First-principles data

formula & symmetry & case & measured & method & remark & result \\
\hline
Au4Li & R-3m, No. 166 & (0001) plane strained biaxially by -0.5% & - & GGA-PBE & - & density of states within about 0.2 eV of the Fermi energy 0.279 states/eV per atom; ΔE vs. the undeformed cell 0.521 meV per atom; half-trace of the in-plane stress tensor (compression negative) -0.642 GPa \\
Ga4Al2P5As & Pmm2 & - & - & GGA-PBEsol & - & low-frequency dielectric constant 12.2 \\
NbAl2 & I4/mmm, No. 139 & under 3 GPa & - & GGA-PBEsol & - & lowest optical-branch frequency at the BZ center (negative for an imaginary mode) 235.3 cm⁻¹ \\
RuCoNi & I4mm, No. 107 & - & - & LDA & doubtful & total magnetic moment per atom 0.00 μB/atom \\
MgZn5O6 & Cm, No. 8 & (001) plane strained biaxially by -0.8% & - & LDA & - & mean atomic volume 11.5 Å3/atom \\
Na4BaS2Br2 & P4/mmm, No. 123 & at the lattice parameters of Na4BaS2I2 & - & GGA-PBEsol & without LO-TO splitting & ω_max(Γ) 270 cm⁻¹ \\
ordered Sn0.5Ge0.5Se2 & P-3m1, No. 164 & - & - & r²SCAN & doubtful: it includes the strain energy of another functional's geometry & heat of formation -0.24 eV/atom \\
Sc3In3AlN7 & Cm, No. 8 & (001) plane strained biaxially by +3% & - & r²SCAN & - & half-trace of the in-plane stress tensor (compression negative) 11.92 GPa \\
Zn6SnO8 & Fm-3m, No. 225 & - & - & LDA & - & elastic modulus C44 82.24 GPa; Poisson's ratio (Voigt–Reuss–Hill average) 0.329; aggregate compressional wave velocity V_P 6.081 km s⁻¹; polycrystalline transverse sound velocity 3.071 km s⁻¹; θ_D^el 472.1 K \\
ordered In2Se0.5S0.5 & P3m1, No. 156 & - & - & rev-vdW-DF2 & - & mean atomic volume 26.4 Å3/atom \\
MnS2 & R-3m & - & MnS2 (Pa-3): formation enthalpy = -53.5 kcal/mol (298 K) & LDA & doubtful: it includes the strain energy of another functional's geometry & heat of formation -0.64 eV/atom \\
rock-salt MgS & Fm-3m & - & - & PBE+D3(BJ) & - & effective mass of electrons 0.35 mₑ \\